Within HSE06, cubic As1 Cs3 S4 [I-43m] is found to have a calculated smallest direct band-gap energy Eg,dir of 3.48 eV and a calculated band gap in the presence of spin-orbit coupling of 3.42 eV. rhombohedral Br6 Hg1 Li2 Pb1 [R3] was studied in r2SCAN+rVV10, where its calculated smallest direct band-gap energy Eg,dir equals 2.49 eV and its calculated band gap in the presence of spin-orbit coupling equals 2.23 eV. CsPu2Cl7 [Cmmm] was studied in HSE06, where its calculated smallest direct band-gap energy Eg,dir equals 3.48 eV. Within HSE06, cubic Cd6 O8 Ti1 [Fm-3m] is found to have a calculated smallest direct band-gap energy Eg,dir of 1.67 eV and a calculated band gap in the presence of spin-orbit coupling of 1.66 eV.